First-principles data

## ordered Cd0.125Hg0.125Zn0.75S (P3m1, No. 156)
Stillinger-Weber (force field) results
bulk modulus: 82 GPa

## TiPdGe (P-62m), +1% uniaxial strain along [11-20]
PET-OMat-S (machine-learned potential) results
lowest optical phonon at the zone centre (negative if imaginary): 64.72 cm⁻¹